Calculated properties

HfAuZn2 (space group F-43m)
functional: rSCAN
theoretical band gap Eg: 0.00 eV

ZrS2 (space group Pca21)
functional: DFT-PBEsol
volume per atom: 19.4 Å3/atom

Cd5Ag (space group P-6m2), in the Au5Ag lattice
functional: DFT-r2SCAN
theoretical band gap Eg: 0.00 eV

Sb3S2 (space group R-3m)
functional: WC
mean density of states in a window of roughly ±0.2 eV centred on EF: 0.615 states/eV per atom

NaMoGa2F6 (space group Fm-3m)
functional: r2SCAN+rVV10
electron effective mass m*: 0.52 m_e

Na2Ga2S3Se (space group R3m)
functional: DFT (LDA)
mean density of states in a window of roughly ±0.2 eV centred on EF: 0.676 states/eV per atom

Hg3Ga3SbAs2Te3 (space group Cm)
functional: HISS+SOC
remark: doubtful: it includes the strain energy of another functional's geometry
HgGaSbTe–HgGaAsTe mixing energy (R3m endmembers as reference): -1.157 meV per atom

B2NP (space group P-4m2)
functional: vdW-DF2
formation energy from the elements: -0.33 eV/atom

LaAsO4 (space group I41/amd), on the lattice of InAsO4
functional: DFT-r2SCAN
remark: without LO-TO splitting
ω_max(Γ): 1063 cm⁻¹

Yb2AgRu3Si4 (space group C222)
functional: r2SCAN-L
mean density of states in a window of roughly ±0.4 eV centred on EF: 0.513 states/eV per atom
YbRu2Si2–YbAg2Si2 mixing energy (I4/mmm endmembers as reference): 34.64 meV per atom

TaW5 (space group Cmmm)
functional: DFT-r2SCAN
longest center-to-vertex distance in the Ta coordination polyhedron: 2.771 Å

Zr2NbVN4 (space group P3m1)
functional: vdW-DF
remark: doubtful: it includes the strain energy of another functional's geometry
formation energy from the elements: -1.47 eV/atom

Mg2AlGa3O8 (space group R-3m), +3% shear strain between [11-20] and [1-100]
functional: DFT-PBEsol
static dielectric constant κ: 9.8

YAgSSe (space group R-3m)
functional: DFT-HSE06
theoretical band gap Eg: 2.43 eV

Hf2PdN (space group P63/mmc)
functional: DFT-PBEsol
lowest Γ-point phonon frequency excluding acoustic modes (imaginary reported as negative): 39.48 cm⁻¹
ab-plane electron-phonon resistivity at 300 K: 35.59 micro-ohm cm
phonon-limited resistivity along the c axis at 300 K: 49.51 micro-ohm cm
electron-phonon interaction constant lambda: 0.523
conduction-electron mean free path at 300 K: 3.435 nm

MnCo2In3 (space group Cmmm)
functional: r2SCAN+rVV10
formation energy from the elements: -0.04 eV/atom

GeSSe (space group Cc)
functional: DFT-HSE06
theoretical smallest direct gap: 3.268 eV

VSn3O8 (space group Immm)
functional: MACE-MPA-0 (machine-learned potential)
bulk elastic modulus: 181 GPa

Zr2MoAu (space group P4/mmm)
functional: WC
remark: without LO-TO splitting
ω_max(Γ): 231 cm⁻¹

LaPtSi (space group I41md)
functional: DFT-HSE06
theoretical band gap Eg: 0.00 eV
experiment: band gap 0 eV (tI12, a metal, no gap)

Li2BeSiSe4 (space group I-4)
functional: SCAN0
theoretical band gap Eg: 4.48 eV

Bi2CrAlO6 (space group R3)
functional: DFT-PBEsol
remark: doubtful
mh* (harmonic average over directions): 2.145 m_e

Li2AlIrO4 (space group P2/m), -1% (100) biaxial strain
functional: r2SCAN+SOC
volume per atom: 8.8 Å3/atom

Li2TlCl3 (space group Immm)
functional: DFT-r2SCAN
volume per atom: 22.5 Å3/atom